{"compound": "BaCaSb3", "space_group": "Pnna", "system": "(101) surface", "method": "r²SCAN", "r2SCAN energy change on adsorption of NH3 without dissociation [eV]": -0.87}